Computed values

[r2SCAN] TiN(111)/orthorhombic Hf0.5Zr0.5O2/TiN(111) heterostructure with one N atom replaced by O, located in the electrode at a distance of 1.2 Å from interface #1, CN = 6 (Ti), areal concentration 6.3×10¹³ cm⁻² (remark: one site in one model): shortest interatomic distance from the O atom to a bonded neighbor, Ti = 2.13 Å, qB(O), the net Bader charge = -1.48 e